Simulation summary

formula; space group; case; method; result
tetragonal Ca₂PtNiN; P4/mmm; tin-for-platinum substitution (SnPt), 1 of 6 replaced; r2SCAN+SOC; density of states within about 0.4 eV of the Fermi energy 0.461 states/eV per atom
tetragonal ZrPdAg; P4/nmm; hafnium-for-zirconium substitution (HfZr), 1 of 8 replaced; DFT-r2SCAN; density of states within about 0.4 eV of the Fermi energy 0.595 states/eV per atom
CaZn11; I41/amd; neutral Zn vacancy (site 1 of 3), 24-atom cell; OFR2; density of states within about 0.4 eV of the Fermi energy 0.230 states/eV per atom
tetragonal TaMoN; P4/nmm; nickel-for-molybdenum substitution (NiMo), 1 of 8 replaced; MS-PBEl; density of states within about 0.4 eV of the Fermi energy 0.408 states/eV per atom
hexagonal dinickel germanide (Ni₂Ge); P6₃/mmc; iron-for-nickel substitution (FeNi) (11-fold site), 1 of 24 replaced; DFT-PBEsol; "density of states within about 0.4 eV of the Fermi energy 0.584 states/eV per atom; near-EF spin polarization -2.06 %; total spin moment ms of the cell 1.51 Bohr magnetons; largest local magnetic moment (spin contribution) 1.210 Bohr magnetons"
hexagonal La₃AuAl₃Si₂; P6̄2m; -; DFT-HSE06; density of states within about 0.4 eV of the Fermi energy 0.349 states/eV per atom
rhombohedral MgCo₄Ga₃; R3̄m; germanium-for-gallium substitution (GeGa) (8-fold site), 1 of 12 replaced; DFT-PBEsol; density of states within about 0.4 eV of the Fermi energy 0.496 states/eV per atom
tetragonal LaPtPdAl₂; P4/nmm; neutral aluminum-on-platinum antisite (AlPt), 30-atom supercell; DFT-r2SCAN; density of states within about 0.4 eV of the Fermi energy 0.590 states/eV per atom